Calculated properties

Ir₄BiBa₅O₁₈ [P1]; r2SCAN; calculated band gap 0.54 eV
HgPrCsSe₃ (010) surface [Cmcm]; r2SCAN+rVV10 (remark: 4f levels left out); ionization potential 3.32 eV
C54 TiSi2 [Fddd]; r2SCAN; elongation of the equilibrium shape 1.08; flatness of the equilibrium shape 1.17; share of the equilibrium shape on its main form of face 57 %; mean surface energy of the equilibrium shape 1.755 J/m²; formation energy of a 5 nm particle -0.329 eV per atom; sphericity of the equilibrium shape 0.94
MnCaB₂O₅ [P2₁/c]; r2SCAN+U; density 3.34 g/cm³; energy above competing phases -1 meV/atom
Bi₂Ba₅O₂ [P4/mmm]; r2SCAN+rVV10; energy of formation -1.93 eV per atom
ZnCdGe₂As₄ [I4̄]; r2SCAN+rVV10; density 5.48 g/cm³; energy above competing phases 10 meV/atom; cohesive energy 3.09 eV/atom
6H-silicon carbide [P6₃mc], N replacing Si (NSi); the study of a defect (r2SCAN, against HSE06's band edges); defect's formation energy in mid-gap, under the growth that favours it 7.02 eV
Ni₅Mn₂Si [Pbam]; r2SCAN; density 7.93 g/cm³; energy above competing phases 24 meV/atom; cohesive energy 4.65 eV/atom; states at Fermi level 0.33 per eV per atom
Cr₃B₂ (201) surface [P4/mbm]; the study of adsorption in HSE06+D4 (starting from r2SCAN's structures); adsorption energy of O by HSE06+D4 -1.80 eV; adsorption energy of N by HSE06+D4 -1.60 eV; adsorption energy of N less that of O by HSE06+D4 0.20 eV
Zn₇Mg₄₀PbN₃₂ [Imm2]; r2SCANh; calculated band gap 1.11 eV
WYC₂ [Pnma]; r2SCAN; density 9.46 g/cm³; cohesive energy 7.21 eV/atom; states at Fermi level 0.283 per eV per atom
AlCdSbS [Cc]; the study of doping limits (r2SCAN+rVV10, against HSE06's band edges); p-type doping limit above the valence-band top 0.40 eV; n-type doping limit below the conduction-band bottom 0.41 eV
ScYSrTe₄ (111) surface [P2/m]; the study of adsorption in HSE06 (starting from r2SCAN's structures); adsorption energy of CO by HSE06 -0.61 eV
InAg₆Li₁₂ [R3̄]; r2SCAN; energy of formation -0.17 eV per atom
GaIr₂ [Pnma]; r2SCAN; energy of the cheapest swap of two unlike atoms 0.79 eV
Tb₂C₃N₆ [C2/m]; a search for hops corrected in HSE06 (with a learned potential, which alone relaxed some or all structures); migration barrier for interstitial Cu along the easiest path, by HSE06 0.731 eV